- CoCu8 in I4/mmm: PET-OMat-S (machine-learned potential) frequency of the lowest Γ-point optical mode (negative values denote imaginary frequencies) 145.8 cm⁻¹
- MoO3-II in P21/m, -1.5% uniaxial strain along [001]: rVV10 frequency of the lowest Γ-point optical mode (negative values denote imaginary frequencies) 94.96 cm⁻¹
- Pt5S3Se5Te2 in P3m1, -3% biaxial strain in the (0001) plane: rVV10 frequency of the lowest Γ-point optical mode (negative values denote imaginary frequencies) 11.03 cm⁻¹
- MoSi2-type Au2Al in I4/mmm: EAM (force field) frequency of the lowest Γ-point optical mode (negative values denote imaginary frequencies) 95.28 cm⁻¹